DFT results

Calculations on Ba2LaTaO6 [P21/c] with r2SCAN yield a nearest neighbours (Ta–O) of 2.00 Å, a nearest neighbours (La–O) of 2.39 Å and a nearest neighbours (Ba–O) of 2.70 Å.
Calculations on BaGa2SiSe6 [P1] with r2SCAN+rVV10 yield a nearest neighbours (Si–Se) of 2.27 Å, a nearest neighbours (Ga–Se) of 2.37 Å and a nearest neighbours (Ba–Se) of 3.49 Å.
Calculations on MgMnSi2O6 [C2/c, no. 15] with r2SCAN+U yield a nearest neighbours (Si–O) of 1.59 Å, a nearest neighbours (Mg–O) of 2.00 Å and a nearest neighbours (Mn–O) of 2.10 Å.
With r2SCAN, we obtain for La2CuGaS5 [Cmc21, no. 36] a nearest neighbours (Cu–S) of 2.22 Å, a nearest neighbours (Ga–S) of 2.26 Å and a nearest neighbours (La–S) of 2.87 Å.
With r2SCAN, we obtain for CrB-type NbB [Cmcm] a nearest neighbours (B–B) of 1.88 Å and a nearest neighbours (Nb–B) of 2.41 Å.
With r2SCAN, we obtain for Hf2ZrNiPd3As4 [Pm, no. 6] a nearest neighbours (Ni–As) of 2.40 Å, a nearest neighbours (Pd–As) of 2.45 Å, a nearest neighbours (Zr–As) of 2.64 Å and a nearest neighbours (Hf–As) of 2.70 Å.
Calculations on Ag2SiS3 [Cc, no. 9] with r2SCAN yield a nearest neighbours (Si–S) of 2.07 Å and a nearest neighbours (Ag–S) of 2.51 Å.
With r2SCAN, we obtain for La3AgGeS7 [P63] a nearest neighbours (Ge–S) of 2.18 Å, a nearest neighbours (Ag–S) of 2.45 Å and a nearest neighbours (La–S) of 2.93 Å.